Calculated properties

According to r2SCAN, BiPd₂Hf in No. 123 has a Hf 5d electron count per atom (filled states) of 2.8, an occupied Hf 5d band center relative to the Fermi level of -3.26 eV, a Pd 4d electron count per atom (filled states) of 9.2, an occupied Pd 4d band center relative to the Fermi level of -3.77 eV, a Bi 6s electron count per atom (filled states) of 1.8 and an occupied Bi 6s band center relative to the Fermi level of -11.10 eV.

According to r2SCAN, Sn₄Pd₃RhLa₂ in No. 115 has a Pd 4d electron count per atom (filled states) of 9.3, an occupied Pd 4d band center relative to the Fermi level of -3.49 eV, a Sn 5s electron count per atom (filled states) of 1.4, an occupied Sn 5s band center relative to the Fermi level of -7.76 eV, a Sn 5p electron count per atom (filled states) of 2.7 and an occupied Sn 5p band center relative to the Fermi level of -2.95 eV.

According to r2SCAN+rVV10, C₂₀H₁₂F₄N₂ in No. 14 has a F 2p electron count per atom (filled states) of 5.2 and a F 2p-band center vs. VBM (occupied states) of -6.46 eV.

At the r2SCAN level, AlGa₃Zn₄Ba₂ in No. 115 shows a Ga 4p electron count per atom (filled states) of 3.1, an occupied Ga 4p band center relative to the Fermi level of -2.11 eV, an Al 3p electron count per atom (filled states) of 2.7 and an occupied Al 3p band center relative to the Fermi level of -2.53 eV.

At the r2SCAN level, NaRuC₂O₆ in No. 148 shows a Ru 4d electron count per atom (filled states) of 6.3, a Ru 4d-band center vs. VBM (occupied states) of -1.97 eV, a C 2p electron count per atom (filled states) of 1.4, a C 2p-band center vs. VBM (occupied states) of -7.92 eV, an O 2p electron count per atom (filled states) of 4.7 and an O 2p-band center vs. VBM (occupied states) of -5.18 eV.

At the r2SCAN+rVV10 level, TaPtTe5 in Cmcm shows a Te 5p electron count per atom (filled states) of 4.1 and an occupied Te 5p band center relative to the Fermi level of -3.20 eV.

At the r2SCAN level, BiZnTi₆ in No. 200 shows a Bi 6p electron count per atom (filled states) of 3.8 and an occupied Bi 6p band center relative to the Fermi level of -4.08 eV.

At the r2SCAN level, SrNiSn2 in Pnma shows a Ni 3d electron count per atom (filled states) of 9.0, an occupied Ni 3d band center relative to the Fermi level of -1.76 eV, a Sn 5s electron count per atom (filled states) of 1.6, an occupied Sn 5s band center relative to the Fermi level of -7.36 eV, a Sn 5p electron count per atom (filled states) of 3.1 and an occupied Sn 5p band center relative to the Fermi level of -2.49 eV.

According to r2SCAN, RbC₁₀ in No. 204 has a Rb 4p electron count per atom (filled states) of 6.0, a Rb 4p-band center vs. VBM (occupied states) of -12.58 eV, a C 2p electron count per atom (filled states) of 3.0 and a C 2p-band center vs. VBM (occupied states) of -6.88 eV.

At the r2SCAN level, Co₃LaB in No. 74 shows a La 5d electron count per atom (filled states) of 2.3, an occupied La 5d band center relative to the Fermi level of -2.54 eV, a La 4f electron count per atom (filled states) of 0.2, an occupied La 4f band center relative to the Fermi level of -1.80 eV, a Co 3d electron count per atom (filled states) of 7.8 and an occupied Co 3d band center relative to the Fermi level of -2.49 eV.

At the r2SCAN level, Al₅P₃Se₃ in No. 25 shows an Al 3p electron count per atom (filled states) of 1.7, a P 3p electron count per atom (filled states) of 4.0, a P 3p-band center vs. VBM (occupied states) of -3.43 eV, a Se 4p electron count per atom (filled states) of 4.6 and a Se 4p-band center vs. VBM (occupied states) of -3.04 eV.

At the r2SCAN level, OsLu₂B₆ in No. 55 shows a B 2p electron count per atom (filled states) of 2.5 and an occupied B 2p band center relative to the Fermi level of -4.98 eV.